Simulation summary

HfAg5Sn2 (Pmm2), -1% biaxial strain in the (100) plane by r2SCAN => distance from Hf to its farthest first-shell neighbor 3.237 Å, out-of-plane strain normal to (100) 0.969 %
Ti2ZrHfSi4 (Pm), (001) plane strained biaxially by +3.6% by PBEsol => distance from Hf to its farthest first-shell neighbor 2.811 Å, out-of-plane strain normal to (001) -2.890 %
TiHf2GeSi4 (Pm), uniaxial strain ∥ [010]: +2.4% by PBE => distance from Hf to its farthest first-shell neighbor 3.127 Å, average strain perpendicular to the loading direction -0.735 %
HfAl2CaO6 (Imm2), at a pressure of 12 GPa by PBEsol => distance from Hf to its farthest first-shell neighbor 2.097 Å, ΔV/V0 -5.616 %
HfZrO4 (HZO) (Pc), uniaxial strain ∥ [001]: +0.5% by PBE => distance from Hf to its farthest first-shell neighbor 2.285 Å, average strain perpendicular to the loading direction -0.105 %
HfSiO4 (hafnium orthosilicate) (Cmmm), (001) plane strained biaxially by +2.4% by PBE => distance from Hf to its farthest first-shell neighbor 2.179 Å, out-of-plane strain normal to (001) -1.404 %
HfTi7Si7Ge (Pm), at 1.5 GPa by r2SCAN => distance from Hf to its farthest first-shell neighbor 2.831 Å, ΔV/V0 -0.960 %
Hf2Pb2N3F3 (Pmmm), at a pressure of 16 GPa by PBE => distance from Hf to its farthest first-shell neighbor 2.233 Å, ΔV/V0 -10.04 %